Q: What does HSE06 give for KPb6MoS24 (Pm)?
A: The calculated E_gap is 0.00 eV.